Formula; Symmetry; System; Functional; Remark; Result
titanium disilicide (TiSi2); Fddd; self-supporting film (orientation (010), thickness 3.09 nm), 45-atomic-layer slab, Si termination on both sides, each truncated 0.72 Å above the underlying Ti layer, axes chosen so that a < b < c; DFT-r2SCAN; this method missed its lab check on elements' work functions; Φ 4.53 eV
gas-phase ion-pair formation e⁻ + HNMe2 → NMe2⁺ (rearranged) + H⁻ + e⁻; -; parent molecule: dimethylamine; CCSD(T)//ωB97X-D3(BJ); not checked against measurements; thermodynamic energy threshold E_thr at 0 K 8.97 eV
•N≡Ga2Al dangling bond with an added H, near the interface of Si3N4 on polar-face Al0.25Ga0.75N; -; 1.1 Å deep in Al0.25Ga0.75N, interface 2, N-face (000-1) Al0.25Ga0.75N/Si3N4; HISS; "one site in one model; a lower structure may be missing; not checked against measurements"; reaction energy ΔE of passivation by atom exchange with H2 molecules, for a Fermi level in the middle of the Al0.25Ga0.75N band gap (ΔE < 0 if exothermic) -2.38 eV
Ni2Al3; P-3m1; self-supporting film (orientation (10-10), thickness 0.76 nm), 7-atomic-layer slab, Al termination on both surfaces, 300 K, current ∥ [1-210]; PBEsol on rescaled r2SCAN geometries; not checked against measurements; "width-normalized ballistic conductance 4.57 G₀/nm; ballistic conductance per unit area 0.464 ×10¹⁵ S/m²; bulk-normalized ballistic conductance per area 0.779; relative conductivity σ/σ_bulk (constant-τ approximation, same τ for both) 0.618"
amorphous Ta2O5 with 4.7 OH per nm²; -; etch step *Ta + *OH + HF(g) + HF(g) → *Ta-F + HF(g) + H2O(g) (HF turning OH into H2O, with a second HF as the proton's relay), at a site with one Ta that starts bonded to O at 1.88, O at 1.89, O at 1.90, O at 1.91 and O at 2.05 Å, 1.27 nm² cell; r2SCAN+rVV10; "one patch of a glass that a learned potential made; the surface is metastable, as it has a lower form; so low a frequency is only rough"; lower bound on the wavenumber of the unstable (imaginary) mode at the TS 58 cm-1
bare Mo(110) slab; -; "C atom (bonded to H and 2 C, and to Mo of the surface; one of 2 alike) of intact adsorbed CoCp2, adsorbed at a surface density of 0.89 × 10¹⁴ per cm²"; r2SCAN+rVV10; partly dissociated, with a bond stretched by over 18%; "interatomic distance between bonded C and H atoms 1.10 Å; length of the shortest carbon–carbon bond 1.48 Å; longest C–C bond length 1.52 Å; C(adsorbate)-Mo(surface) bond distance 2.16 Å; vertical offset Δz from the highest non-H atom of the pre-adsorption surface 2.1 Å"
2H-moly disulfide; P63/mmc; Se-H pair (Se_S–H_i), 2H polytype, at the measured lattice, charge -1, Cs symmetry, local vibrational mode: the 2nd highest of 3, a bend or wag of H across its bond to S; DFT-r2SCAN; -; "H→D isotope shift of the defect's harmonic vibrational frequency -217.5 cm-1; ν(H)/ν(D) (harmonic, H → D at the defect) 1.394; harmonic isotope shift for ³²S → ³⁴S at an S atom 1.44 Å from the defect's H -0.5 cm-1"
low quartz (silicon(IV) oxide); -; F-Zr pair (FO–ZrSi), charge 0, spin 1/2, about C1 symmetry, nucleus: Zr with 3 O at 1.92 to 1.95 Å and 1 F at 2.24 Å, part of the defect and with the most spin; r2SCAN on HSE06 geometries; "hardly checked against measurements for such a metal; this charge is never the stable one; much of the isotropic part may be the PAW potential's error; the isotropic part is numerically unsure by about 3 MHz; the orbital term is left out, and may be large; the isotropic part lacks core polarization; in a test radical the isotropic part was over 25% off the all-electron value"; ⁹¹Zr isotropic hyperfine coupling constant -322 MHz
C absorbed interstitially just under the Al-terminated Al3Ti(110) surface; -; 1.4 C atoms/nm², lowest-energy site within 2.15 Å below the surface; rev-vdW-DF2; -; "vibrational wavenumber of C in the frozen host (lowest of its three modes) 423 cm-1; middle of the three vibrational frequencies of C (host atoms fixed) 601 cm-1; highest of three vibrational eigenfrequencies with only the C atom free to move 642 cm-1"
gas-phase ligand-exchange reaction Si(OCH3)4 + SiH3N(CH3)2 → Si(N(CH3)2)(OCH3)3 + SiH3OCH3; -; -; ωB97M-V//ωB97X-D3(BJ); not checked against measurements; relative enthalpy ΔH of the singlet TS in step 1 of 2 at 298 K (separated reactants as zero) 32.9 kJ/mol
the aqueous oxidation of the Ge-Si bond of Ge(OH)3-SiH3 (a cluster model of SiGe) by H2O2 with NH3; -; 3 further explicit waters, etchant at 1 mol/L, its parts already together, multistep oxidation; LC-ωPBE-D3(BJ)/SMD//B3LYP-D4; "this method missed its lab check; ωB97M-V's barriers for Ge and SiGe are far above those from measured etch rates"; "largest free energy barrier at 25 °C measured from the reactants or any preceding minimum 74.6 kJ/mol; common logarithm of the transition-state theory (TST) rate per bond per second with 1 molar pre-associated etchant at 25 °C -0.3"
extra Ag atom in organosilicate glass (SiCOH) with one methyl group to each Si; -; mean over the most stable site of each cell; r2SCAN+rVV10 on r2SCAN geometries; "not checked against measurements; the glass is a bond-switching model; inside a band"; ε(2+/+) − Ev -1.09 eV